Formula  Space group  Case  Method  Remark  Result
Bi1 O6 Ru1 V2  R3, #146  -  PET-OMat-S (machine-learned potential)  not the ground state  C44 47.72 GPa
HfN  P63/mmc  +2.4% uniaxial strain along [0001]  LAK  doubtful  average Fermi velocity 5.129 10⁵ m/s
cubic perovskite BaMoO₃  Pm3̄m, #221  -  DFT (r2SCAN)  -  electronic DOS in a window of about ±0.2 eV centered on the Fermi energy 0.367 states/eV per atom
Cd1 Mg6 Se8 Zn1  C2/m, #12  -  DFT (PBE)  -  formation energy per atom -1.0 eV/atom
Al1 B1 N2  R3m, #160  -  HSEsol+SOC  -  computed bandgap energy 4.4 eV
C1 Si9  I4̄, #82  -  PET-OMat-S (machine-learned potential)  -  Voigt–Reuss–Hill shear modulus 68.28 GPa; aggregate Young's modulus Y (VRH) 166.7 GPa; C11 177.0 GPa; C12 52.58 GPa; C13 66.02 GPa; C33 171.2 GPa
Nb2CP  Pmc21  at 4.5 GPa  DFT (r2SCAN)  -  electronic DOS in a window of about ±0.2 eV centered on the Fermi energy 0.511 states/eV per atom
InGaPSb  R3m  -  DFT (PBEsol)  -  cell volume per atom 27 Å³/atom
Ge3N4  P31c  -  PBE+D3(BJ)  -  computed bandgap energy 2.0 eV
InGaN2  P-4m2  +3% uniaxial strain along [001]  DFT (PBEsol)  -  cell volume per atom 13 Å³/atom
Ba1 Ca1 O6 Zr2  P4/mmm, #123  -  rigid-ion Morse (force field)  -  ΔE relative to Amm2 3.39 meV atom⁻¹
In4PAs3  R3m  +3% biaxial strain in the (0001) plane  LAK  -  cell volume per atom 30 Å³/atom